First-principles data

- HfRhSi (Pnma): r2SCAN total magnetic moment per atom 0.0 μB per atom
- Ti3ZnN (Cmcm), interstitial Cl: r2SCAN M_tot(host cell + one Cl atom) − M_tot(host cell) 0.00 μ_B
- LiPt₇ (Fm3̄m, cubic), compare: mixture: PBEsol against the same mixture relaxed again PBEsol energy relative to the mixture of competing phases -35 meV atom⁻¹
- CaCuN (P4₂/mmc, tetragonal), neutral vacant N site (Va_N): r2SCAN change in total cell magnetization due to one vacancy 0.65 μ_B
- Sc2Fe3Ru (P63/mmc), neutral Fe vacancy, Fe-rich: r²SCAN+rVV10 formation energy E_f 2.4 eV
- BaAu5Sn2 (Immm): r2SCAN theoretical density 11.99 g/cc, E_hull (compound itself excluded from the hull) 25 meV atom⁻¹, atomisation energy per atom 3.61 eV atom⁻¹, Fermi-level density of states 0.36 per eV per atom
- Ti₃AlC₂ (P6₃/mmc, hexagonal), (101̄0) facet: PBEsol E_surf 2.3 J/m^2
- LiSmW₂O₈ (P1̄, triclinic): HSE06 (remark: 4f levels left out) theoretical direct gap E_g^dir 5.08 eV
- TcFe₄Al (P1̄, triclinic): r2SCAN theoretical density 7.73 g/cc, E_hull (compound itself excluded from the hull) 106 meV atom⁻¹, atomisation energy per atom 4.83 eV atom⁻¹, Fermi-level density of states 0.64 per eV per atom
- SrCu₃As₂ (C2/m, monoclinic): r²SCAN+rVV10 elongation of the equilibrium morphology 1.05, flatness of the Wulff polyhedron 1.096, fractional area of the dominant set of symmetry-equivalent faces on the Wulff polyhedron 22 %, weighted surface energy of the Wulff shape 0.93 J/m^2, nanoparticle formation energy (size 5 nm) -0.380 eV atom⁻¹, degree of sphericity of the equilibrium crystal habit 0.94
- MgIn₃ (Pm3̄m, cubic), (110) facet: r²SCAN+rVV10 WF 4.0 eV
- Sr₄Sn₃O₁₀ (Pbca, orthorhombic): r2SCAN theoretical density 6.08 g/cc, E_hull (compound itself excluded from the hull) 0 meV atom⁻¹, atomisation energy per atom 5.22 eV atom⁻¹